InTe (indium telluride), 2D sheet, untwisted bilayer, Te facing a hollow of the other layer | PET-MAD-S 1.6+D3(BJ) (machine-learned potential) | bilayer binding energy: 0.288 J m⁻²
BiSbSeTe2, sheet, two layers, turned 180°, Te over Se | PBE+D3(BJ) | bilayer binding energy: 0.230 J m⁻²
InAlO3, sheet, two layers, turned 180°, O over a deeper O | PBE+D3(BJ) | bilayer binding energy: 0.390 J m⁻²
GeC, 2D sheet, parallel bilayer, C-on-Ge stacking | GFN1-xTB (tight binding) | bilayer binding energy: 0.169 J m⁻²
GaSe (gallium selenide), 2D sheet, bilayer, 180° twist, Se on top of Se | PET-OMat-S+D3(BJ) (machine-learned potential) | bilayer binding energy: 0.187 J m⁻²
InGaS2 (indium gallium sulfide), 2D sheet, parallel-stacked bilayer, S on top of S | PET-OMat-S+D3(BJ) (machine-learned potential) | bilayer binding energy: 0.184 J m⁻²
WSe2, sheet, two layers, parallel, Se over Se | rev-vdW-DF2 | bilayer binding energy: 0.222 J m⁻²
WSSe, 2D sheet, bilayer, 180° twist, S on top of W | PBE+D3(BJ) | bilayer binding energy: 0.551 J m⁻²